crystal & symmetry & case & experimental value & theory & remark & magnetic moment [μB/atom] \\
\hline
Co$_{3}$PdPt & R3m & AFM, alternating (11$\bar{2}$0) planes & - & AM05 & - & 0.0 \\
Ti2MoIr2CoAl2 & P-4m2 & - & - & PBEsol & - & 0.0 \\
Ba$_{3}$O$_{8}$Rh$_{2}$Sr & P$\bar{3}$m1 & - & - & r2SCAN & - & 0.1 \\
Fe$_{2}$NbV$_{3}$ & P4/mmm & - & - & r²SCAN+rVV10 & doubtful & 0.1 \\
CrCuSe$_{4}$Sn & Imma & - & - & PBEsol & - & 0.4 \\
ErLi2Au3 & P4/mmm & on the lattice of LaLi2Au3 & - & MS-B86bl & doubtful: the cell isn't fully relaxed & 0.4 \\
L12 CrPd$_{3}$ & - & +1.6% biaxial (001) strain at constant perpendicular cell length & - & r2SCAN & - & 0.0 \\
Cr$_{5}$Ir & P4/mmm & (001) in-plane biaxial strain of +1.5% & - & PBEsol & - & 0.2 \\
Co$_{4}$Ga$_{2}$MnV & R$\bar{3}$m & (0001) in-plane biaxial strain of +3% & - & r2SCAN & - & 0.8 \\
Pt$_{2}$S$_{6}$SeTeV$_{2}$ & P1 & - & - & r²SCAN+D3(BJ) & - & 0.2 \\
Mn$_{3}$Sn & P6$_{3}$/mmc & +2.4% [0001]/[1$\bar{1}$00] shear strain & - & HSE06 & - & 2.6 \\
Ga$_{2}$O$_{4}$V & Imma & - & - & N12 & - & 0.4 \\
MnNi$_{7}$ & Fm$\bar{3}$m & 8 GPa & - & r2SCAN & - & 1.0 \\
D019 Fe3Ge & P63/mmc & +2.4% uniaxial strain along [0001] & unstrained Fe3Ge (ε (hexagonal), P63/mmc): saturation moment per atom = 1.65 μB & r²SCAN+SOC & - & 1.8 \\
UNi2B2C & I4/mmm & - & - & optB86b-vdW & - & 0.0 \\
CaFeOSe & P2$_{1}$ & - & - & WC & - & 0.0 \\